Simulation summary

Ge₅O₈F₄ (100) surface (P2/m, monoclinic)
functional: r²SCAN+rVV10
ionization energy: 9.93 eV

Sr₂CuO₂Cl (0001) surface (R3̄m, rhombohedral)
functional: r²SCAN+rVV10
ionization energy: 5.59 eV

α-Zr₂N₂S (011̄1) surface
functional: r²SCAN+rVV10
ionization energy: 5.34 eV

BaAgSb (101̄2) surface (P6₃/mmc, hexagonal)
functional: r²SCAN+rVV10
ionization energy: 3.38 eV

LiAl(CO₃)₂ (101̄4) surface (R3̄, rhombohedral)
functional: r²SCAN
ionization energy: 7.38 eV

LiCuTe (001) surface (P4/nmm, tetragonal)
functional: r²SCAN+D4
ionization energy: 3.78 eV

HfNF (100) surface (P2₁/c, monoclinic)
functional: r²SCAN
ionization energy: 7.89 eV

Mg2I3 (P-31m), (21-30) surface
functional: r²SCAN+rVV10
ionization energy: 4.11 eV

RhSbS (100) surface (P2₁3, cubic)
functional: r²SCAN+rVV10
ionization energy: 5.08 eV

CdGaI₃ (0001) surface (R3̄, rhombohedral)
functional: r²SCAN+rVV10
ionization energy: 5.81 eV

KGaI₂ (010) surface (Cmcm, orthorhombic)
functional: r²SCAN+rVV10
ionization energy: 5.38 eV

NdPaN₂Se (011) surface (Pnnm, orthorhombic)
functional: r²SCAN
remark: 4f levels left out
ionization energy: 5.27 eV

Cs₂SnO₂ (001) surface (P1̄, triclinic)
functional: r²SCAN+rVV10
ionization energy: 3.19 eV

KP₄N₇ (010) surface (Pmn2₁, orthorhombic)
functional: r²SCAN
ionization energy: 5.95 eV

cristobalite-like GeSe₂ (100) surface (I4̄2d, tetragonal)
functional: r²SCAN+rVV10
ionization energy: 5.65 eV

Cs2PdBr4F2 (I4/mmm), (101) surface
functional: r²SCAN+rVV10
ionization energy: 6.17 eV

half-Heusler LiMgP (F-43m), (110) surface
functional: r²SCAN+rVV10
ionization energy: 4.84 eV

BiScO₃ (0001) surface (R3̄, rhombohedral)
functional: r²SCAN+D4
ionization energy: 4.67 eV

TlPb₂Cl₂F₅ (001) surface (C2/m, monoclinic)
functional: r²SCAN+rVV10
ionization energy: 6.81 eV

LaOI (001) surface (P4/nmm, tetragonal)
functional: r²SCAN+rVV10
ionization energy: 6.82 eV

CdCl2-type CdBr2 (R-3m), (0001) surface
functional: r²SCAN+rVV10
ionization energy: 7.57 eV

PtIrCl₇F (001) surface (C2, monoclinic)
functional: r²SCAN+rVV10
ionization energy: 7.55 eV

CsBO₂ (010) surface (Cmc2₁, orthorhombic)
functional: r²SCAN+rVV10
ionization energy: 3.78 eV

PbGeS₂ (001) surface (P2₁, monoclinic)
functional: r²SCAN+rVV10
ionization energy: 4.53 eV